DFT results

1. tetragonal ScAl$_4$Sb$_4$P (I-4): DFT (r2SCAN) static dielectric constant 12
2. tetragonal LiIn$_2$SbTe$_2$ (I-4m2): CAM-B3LYP volume 34 Å³/atom
3. ScTaO4 (I41md): HLE17 hole mass (harmonic mean over directions) 2.507 m_e
4. monoclinic HgZnSeS (Cc), -2.4% uniaxial strain along [010]: DFT (r2SCAN) lowest optical phonon at the zone centre (negative if imaginary) 31.19 cm⁻¹
5. NaMgAsO4 (I-4): MACE-MPA-0 (machine-learned potential) formation energy -2.1 eV/atom
6. tetragonal Ga$_4$BAs$_5$ (I-4): DFT (PBEsol) (remark: doubtful) mean electronic relative permittivity 13.60, mean lattice thermal conductivity at 300 K 23.15 W/(m K), lattice thermal conductivity across the c axis at 300 K 22.94 W/(m K), lattice thermal conductivity along the c axis at 300 K 23.57 W/(m K), mean lattice thermal conductivity at 300 K with a single isotope of each element 23.52 W/(m K), long-wavelength refractive index (mean over directions) 3.688
7. monoclinic Rb$_2$Te$_5$ (C2/m): DFT (PBEsol) (remark: without LO-TO splitting) highest zone-center phonon frequency 148 cm-1
8. hexagonal ZrO (P-62m), +1.6% uniaxial strain along [1-100]: DFT (PBEsol) density of states within about 0.2 eV of the Fermi level 0.063 states/eV per atom, energy relative to the unstrained cell 2.894 meV/atom, uniaxial stress, positive in tension 4.326 GPa